According to r2SCAN on HSE06 geometries, a Mn-for-B substitution (Mn<sub>B</sub>) in zinc-blende BN (charge -1, spin 5/2, about Td symmetry, nucleus: N with 4 B at 1.56 to 1.59 Å, 3.0 Å from the atom with the most spin, mean of 12 alike) (remark: in a test radical the isotropic part was over 25% off the all-electron value) has an isotropic part of the nitrogen-14 hyperfine tensor of 0.53 MHz and an axial part b of the ¹⁴N hyperfine interaction (A∥ = a<sub>iso</sub> + 2b) of 0.22 MHz.